| Crystal | Space group | Theory | Elastic stiffness c44 [GPa] |
|---|---|---|---|
| Ca2Y2CAs2 | #187 | PET-OMat-S (machine-learned potential) | 26.35 |
| BiSbSe3 | #160 | PET-OMAD-S+D3(BJ) (machine-learned potential) | 41.83 |
| Cs2FI | #127 | PET-MAD-S 1.6+D3(BJ) (machine-learned potential) | 7.54 |
| CoCu | #187 | EAM (force field) | 49.48 |